At the DFT (LDA) level, MgCdGe₂P₄ [I4̄] shows a volume of 21.5 Å³/atom.